DFT-r2SCAN predicts that tetragonal NaSrTeF (P4/nmm, no. 129) has a magnetization M of 0.00 μ_B/atom.
DFT-r2SCAN gives the (0 0 1) orthorhombic Ga12Sn5SiO30 surface (Amm2, no. 38) a surface energy γ of 1.16 J/m^2.
DFT-r2SCAN predicts that MgNi3Cu2 (R3m) has a bulk modulus of 148 GPa.
DFT-r2SCAN gives EuCuSnGe24Si32P5 (P1) (remark: the magnetic order is undecided) a maximum magnetic moment on an individual atom of 6.64 μ_B, a net magnetization of 0.06 T and an energy by which FM order is favored over the best competing order of -1 meV per magnetic atom.
DFT-r2SCAN gives the (20-21) hexagonal PtMo2N3 surface (P-6m2, no. 187) a surface energy γ of 2.37 J/m^2.
DFT-HSE06 predicts that tetragonal LiSr4BiTe3 (P4/nmm, no. 129) has a calculated band gap E_g of 0.80 eV.
DFT-r2SCAN gives sulvanite-type Cu3NbTe4 a ΔE_f of -0.36 eV per atom.
r2SCAN+rVV10 predicts that tetragonal LiBaMgAlSiN4 (P4_2, no. 77) has a crystallographic density D_x of 4.29 g/cm^3, a ΔE vs. competing phases of 139 meV atom⁻¹ and a cohesive energy of 4.87 eV per atom.
DFT-r2SCAN gives Na2PtAl2 (R-3m) a mean atomic volume of 18.1 Å³ per atom.
DFT-PBEsol gives DyICl2 (C2/m) a f → unoccupied band transition energy within Hubbard-I of 6.0 eV.
DFT-r2SCAN gives the (10-12) hexagonal TbY3Au2As4 surface (P6_3/mmc, no. 194) a surface energy γ of 1.18 J/m^2.
DFT-HSE06 gives beta-bismuth oxide a calculated minimum direct energy gap of 2.66 eV and a calculated E_g^SOC of 2.48 eV. Measurements on it find a band gap of 2.58 eV (β, tetragonal) and a band gap of 2.58 eV (β, indirect).
DFT-r2SCAN predicts that NaGdO2 (R-3m) has a modulus of elasticity in shear of 52 GPa and a Young's modulus of elasticity of 130 GPa.
DFT-r2SCAN gives trigonal Ti2Au4N (P-3m1, no. 164) (nonmagnetic calculation) a ΔE_f of -0.72 eV per atom.
DFT-r2SCAN gives monoclinic AgVO4 (C2/c, no. 15) a bulk modulus of 20 GPa.
DFT-r2SCAN predicts that monoclinic Mn2Al3Si2 (Cm, no. 8) has a calculated band gap E_g of 0.00 eV.
r2SCAN+rVV10 predicts that orthorhombic RbCuSe (Pnma, no. 62) has a bulk modulus of 19 GPa.
DFT-r2SCAN gives cubic magnesium orthotellurate (Mg3TeO6) (Ia-3, no. 206) a mean atomic volume of 10.9 Å³ per atom.
DFT-PBEsol gives Hf2SiN4 (Fd-3m) a mean atomic volume of 11.4 Å³ per atom.
DFT-r2SCAN predicts that rhombohedral Ag2AuF (R3m, no. 160) has a mean atomic volume of 15.5 Å³ per atom.
DFT-r2SCAN gives rhombohedral lead sesquioxide (Pb2O3) (R-3, no. 148) a crystallographic density D_x of 8.61 g/cm^3, a ΔE vs. competing phases of 30 meV atom⁻¹ and a cohesive energy of 3.91 eV per atom. In experiments on Pb2O3 (P21/c), the density is 10.05 g/cm³ (298 K).
r2SCAN+rVV10 predicts that orthorhombic Li2SiSe3 (Cmc2_1, no. 36) has a bulk modulus of 34 GPa.
r2SCAN+rVV10 gives the neutral S vacancy (V_S) in rhombohedral BaYbS2 (R-3m, no. 166) (S-rich conditions) an E_f of 5.40 eV.
DFT-r2SCAN gives the (0 0 1) triclinic CrTe7O16 surface (P1, no. 1) (remark: may be polar) a surface energy γ of 0.59 J/m^2.
DFT-r2SCAN predicts that the (0 0 1) orthorhombic TaNbAuN surface (Cmcm, no. 63) has a surface energy γ of 1.98 J/m^2.
DFT-r2SCAN predicts that tetragonal Ni4Pt2P (P4/mmm, no. 123) has a ΔE_f of -0.24 eV per atom.
DFT-r2SCAN predicts that the (01-15) rhombohedral LuHf2Os6 surface (R-3m, no. 166) has a surface energy γ of 2.78 J/m^2.
r2SCAN+rVV10 gives V5Te4 (C2/m) a ΔE_f of -0.55 eV per atom.
r2SCAN+rVV10 predicts that orthorhombic nitrosyl fluoride (NOF) (P2_12_12_1, no. 19) has a magnetization M of 0.00 μ_B/atom.
DFT-r2SCAN predicts that orthorhombic titanium disilicide (TiSi2) (Cmmm, no. 65) has a crystallographic density D_x of 3.95 g/cm^3, a ΔE vs. competing phases of 137 meV atom⁻¹, a cohesive energy of 5.08 eV per atom and a density of states at the Fermi level of 0.30 per eV per atom. Experimentally, TiSi2 (C54, Fddd) has a density of 4.04 g/cm³.
HSEsol gives monoclinic LiSr5GdMg5O12 (P2_1/m, no. 11) a calculated band gap E_g of 4.63 eV.
DFT-r2SCAN gives monoclinic Zr3Ir2Au3Cd (Cm, no. 8) a mean atomic volume of 18.4 Å³ per atom.